We ran r2SCAN meta-GGA on the (110) surface plane of FeLiNbSn in F-43m (d_slab = 6.5 Å) and found that its largest local spin magnetic moment μ_spin is 2.432 μ_B. We ran HSE06 hybrid DFT on the (010) surface plane of Cs4O4Ru in C2/m (d_slab = 9.9 Å) and found that its VBM depth below vacuum is 3.66 eV. We ran r2SCAN meta-GGA on In5AlAsP3Sb2 in Pm and found that its ρ_calc is 4.961 g cm⁻³, its mean nearest-neighbor separation is 2.554 angstrom, its a is 7.463 angstrom, its cell length b is 4.310 angstrom, its lattice parameter c is 10.54 angstrom and its lattice angle β of the conventional cell is 90.00 deg. When As2Hf2IrRh in P-4m2 is calculated with PET-OMat-S+D3(BJ) (machine-learned potential), the Voigt–Reuss–Hill shear modulus is 58.41 GPa, the E_Hill is 156.4 GPa, the enthalpy of mixing ΔH_mix from the F-43m end members HfRhAs and HfIrAs is -0.441 meV per atom, the Poisson's ratio from the Hill-averaged bulk and shear moduli is 0.339, the longitudinal acoustic velocity (polycrystalline average) is 4.456 km s⁻¹ and the shear sound speed (polycrystalline) is 2.201 km s⁻¹. We ran MACE-MPA-0+D3(BJ) (machine-learned potential) on Cl(Br) in BrOYb in P4/nmm (on 1 of 8 sublattice sites) (remark: doubtful: it relaxed to a cell whose proportions differ from the given one's by over 8%) and found that its ΔE_sub is -0.16 eV. We ran r2SCAN meta-GGA on the (10-11) surface plane of Ga2InLa4 in R-3m (d_slab = 4.5 Å) and found that its vacuum work function is 2.36 eV. We ran HSE06 hybrid DFT on Ti substituting for Zr (next to 10 Ge) in Zr4GaGe7 in C2 (1 in 16) and found that its DOS within ~0.4 eV of E_F is 0.196 states/eV per atom. We ran r2SCAN+D3(BJ) on Hf2Ta2CN3 in P-3m1 and found that its DOS within ~0.2 eV of E_F is 0.300 states/eV per atom. We ran HSE06 hybrid DFT on Te(Bi) (next to 3 Al and 1 Ga) in ordered Ga0.5Al0.5Bi in R3m (on 1 of 14 sublattice sites) and found that its DOS within ~0.4 eV of E_F is 0.119 states/eV per atom. We ran GAM on MgMoZr2 in P4/mmm and found that its DOS within ~0.4 eV of E_F is 0.976 states/eV per atom. We ran BLYP+D3(BJ) on neutral V(Cd) (site 1 of 2) in CdO3Zn2 in Pm (supercell of 24 atoms) and found that its total magnetic moment per cell is 1.962 μ_B and its largest local spin magnetic moment μ_spin is 0.440 μ_B. We ran DFT-LDA on Cd4MgS6Zn in P1 and found that its effective mass of electrons is 0.14 m_0. When C(N) (site 4 of 8) in N8Sc5Y3 in Cm (on 1 of 16 sublattice sites) is calculated with r2SCAN meta-GGA, the ΔE_sub is 4.17 eV. When F(O) (site 1 of 4) in LaLuNb2O8 in P2 (on 1 of 16 sublattice sites) is calculated with PBEsol+DMFT, the maximum PM-phase persistent d-shell moment is 0.820 μ_B and the highest instantaneous on-site magnetic moment of the d electrons is 1.490 μ_B. We ran HSEsol on the (11-20) surface plane of Cs5CuSb2 in R-3m (d_slab = 9.5 Å) and found that its electron affinity (EA) is 1.73 eV. When neutral Zr(Mg) (site 1 of 2) in Mg4N8Nb3Zr in R-3m (32-atom simulation cell, with respect to the elemental phases) is calculated with HSE06 hybrid DFT (remark: doubtful: it includes the strain energy of another functional's geometry), the formation energy E_f is -1.63 eV.